Calculated properties

Calculations on Ir(hfac)(CO)2* → Ir(CF3C(O)CC(CF3)O)(CO)2* + H* on Ir(111) with 23.0 B atoms nm⁻² preadsorbed (1.61 nm² cell, hfac: hexafluoroacetylacetonate) with rev-vdW-DF2 (remark: the layer has a lower arrangement that the search missed; the surface itself rearranges; the layer rearranges into a higher form than its reference, and a lower one may exist; the search may have missed a lower arrangement of the layer) yield a dTS(C-H), breaking bond of 1.54 Å, a magnitude of the TS imaginary frequency with the slab atoms held fixed of 1268 1/cm, a net adsorbate charge at the transition state from Bader analysis of -2.56 e and a ΔZPE‡ (forward) of -0.17 eV.

With rev-vdW-DF2, we obtain for (CH3)2NNH2* → CH3N(CH2)NH2* + H* on Mo(110) already carrying 5.3 × 10¹⁴ Br adatoms/cm² (1.12 nm² cell) a dTS(C-H), breaking bond of 1.44 Å, a magnitude of the TS imaginary frequency with the slab atoms held fixed of 1044 1/cm, a net adsorbate charge at the transition state from Bader analysis of -0.24 e and a ΔZPE‡ (forward) of -0.16 eV.

With rev-vdW-DF2, we obtain for the reaction Ni(dmap)2* → Ni(CH3N(CH3)CH2C(CH3)O)(dmap)* + H* on Al/Ni-terminated NiAl(110) precovered with 1.8 CH3CH(CH2)CH3 per nm² (1.64 nm² cell, dmap: 1-dimethylamino-2-propoxide) (remark: the barrier may be far too high, as the path may not begin at the reactant's lowest pose) a dTS(C-H), breaking bond of 1.68 Å, a magnitude of the TS imaginary frequency with the slab atoms held fixed of 849 1/cm, a net adsorbate charge at the transition state from Bader analysis of -1.01 e and a ΔZPE‡ (forward) of -0.19 eV.

With rev-vdW-DF2, we obtain for the reaction Ru(Me-amd)2(CO)2* → Ru(CH3NC(CH3)NCH2)(Me-amd)(CO)2* + H* on Ru(0001) precovered with 5.7 NH per nm² (1.59 nm² cell, Me-amd: N,N'-dimethylacetamidinate) a dTS(C-H), breaking bond of 1.49 Å, a magnitude of the TS imaginary frequency with the slab atoms held fixed of 881 1/cm, a net adsorbate charge at the transition state from Bader analysis of -1.20 e and a ΔZPE‡ (forward) of -0.14 eV.

With rev-vdW-DF2, we obtain for the surface reaction CH3CHCHC* → CH2CHCHC* + H* over θ-CuAl2(101) (Al/Cu termination) a dTS(C-H), breaking bond of 1.57 Å, a magnitude of the TS imaginary frequency with the slab atoms held fixed of 998 1/cm, a net adsorbate charge at the transition state from Bader analysis of -2.15 e and a ΔZPE‡ (forward) of -0.17 eV.

Calculations on CHCHCHC* → CHCHCC* + H*, Al/Cu-terminated η2-CuAl(001), axes b < c < a with rev-vdW-DF2 yield a dTS(C-H), breaking bond of 1.75 Å, a magnitude of the TS imaginary frequency with the slab atoms held fixed of 840 1/cm, a net adsorbate charge at the transition state from Bader analysis of -3.12 e and a ΔZPE‡ (forward) of -0.20 eV.

Calculations on C-H bond scission in adsorbed CH to give C* + H* on Al/Ru-terminated RuAl(110) with rev-vdW-DF2 yield a dTS(C-H), breaking bond of 1.61 Å, a magnitude of the TS imaginary frequency with the slab atoms held fixed of 887 1/cm, a net adsorbate charge at the transition state from Bader analysis of -0.79 e and a ΔZPE‡ (forward) of -0.13 eV.

With rev-vdW-DF2, we obtain for the reaction Ti(N(CH3)2)3(Cp)* → Ti(cyclo[CCHCHCHCH])(N(CH3)2)3* + H* on Si-terminated C54-TiSi2(111) precovered with 8.8 Cl per nm² (1.82 nm² cell) (remark: the surface itself rearranges; counts from the reactant's rearranged layer; the top may be too high, as its layer is in a higher form than the reactant's; may include a further rebuilding of the surface) a dTS(C-H), breaking bond of 2.44 Å, a magnitude of the TS imaginary frequency with the slab atoms held fixed of 25 1/cm, a net adsorbate charge at the transition state from Bader analysis of -0.31 e and a ΔZPE‡ (forward) of -0.25 eV.

Calculations on the reaction cyclo[CH2CH2CHCHCH]* → CpH* + H* on Mo/Si-terminated tetragonal MoSi2(110) with rev-vdW-DF2 yield a dTS(C-H), breaking bond of 1.67 Å, a magnitude of the TS imaginary frequency with the slab atoms held fixed of 703 1/cm, a net adsorbate charge at the transition state from Bader analysis of -1.57 e and a ΔZPE‡ (forward) of -0.09 eV.

Calculations on the reaction (Cp)* + O* → cyclo[CCHCHCHCH]* + OH* on Rh(100) with rev-vdW-DF2 yield a dTS(C-H), breaking bond of 1.62 Å, a H–O distance in the transition state, forming bond of 1.08 Å, a magnitude of the TS imaginary frequency with the slab atoms held fixed of 233 1/cm, a net adsorbate charge at the transition state from Bader analysis of -0.84 e and a ΔZPE‡ (forward) of -0.09 eV.

With rev-vdW-DF2, we obtain for the reaction Co(acac)3* → Co(CH3C(O)CHC(CH2)O)(acac)2* + H* on Si-terminated CoSi2(111) precovered with 6.1 H per nm² (1.49 nm² cell, acac: acetylacetonate) a dTS(C-H), breaking bond of 1.53 Å, a magnitude of the TS imaginary frequency with the slab atoms held fixed of 1052 1/cm, a net adsorbate charge at the transition state from Bader analysis of -1.34 e and a ΔZPE‡ (forward) of -0.24 eV.